Calculated properties

r²SCAN ΔSCF predicts that an In atom (with a share of the trapped electrons; neighbours O at 2.16, 2.25, 2.28 and 2.31 Å; nearest metal Zn at 3.08 Å; 3.91 Å from the defect) at interstitial H (charge -1; as a hydroxyl; nearest metals In at 2.6 Å, In at 2.7 Å, Ga at 2.7 Å, In at 2.8 Å and In at 3.0 Å) in amorphous mixed oxide of indium, gallium and zinc in the atomic proportions 2:1:2 (remark: not checked against measurements; a learned potential made the glass; it may ionize in a larger cell; metals trap two of the electrons, and in HSE06 such forms are almost never as stable as charge +1; includes a lasting rearrangement of the glass; without the cell's charged background, about 0.2 eV higher per unit of positive charge) has an In 3d core-level binding energy shift relative to the In average in the defect-free film of -0.68 eV.
HSE06 ΔSCF on r²SCAN geometries predicts that Zn on Ga's site next to a vacancy of As in CuAu-I ordered InGaAs2 (space group P-4m2) (In and Ga in alternate (001) planes (the real alloy is mostly random), charge 0, atom: In with 3 As at 2.69 to 2.75 Å and 1 In at 3.03 Å, 2.1 Å from the defect) (remark: such values missed their lab check, which had only other elements; one k-point can split like atoms by about 0.3 eV) has an In 3d binding energy shift with respect to the pristine bulk of 0.00 eV.
PBEsol ΔSCF on r²SCAN geometries gives In on Zn's site next to a vacancy of Se in zinc-blende ZnSe (space group F-43m) (charge +1, atom: In with 3 Se at 2.83 to 2.84 Å and 3 Zn at 3.55 to 3.62 Å, part of the defect) (remark: such values missed their lab check, which had only other elements) an In 3d core-level shift with respect to In_Zn in the +1 charge state of -0.69 eV.
HSE06 ΔSCF on r²SCAN geometries gives an In atom (with a share of the trapped electrons; neighbours O at 2.19, 2.19, 2.32 and 2.42 Å; nearest metal Ga at 2.59 Å; 1.88 Å from the defect) at an O vacancy (charge 0; the missing O was bonded to 2 In, 1 Ga and 1 Zn; nearest metals In at 1.9 Å, Ga at 2.2 Å, Zn at 2.4 Å, In at 2.8 Å and Ga at 3.5 Å) in amorphous In-Ga-Zn oxide (In:Ga:Zn = 2:3:1) (remark: not checked against measurements; a learned potential made the glass) an In 3d core-level binding energy shift relative to the In average in the defect-free film of -0.23 eV.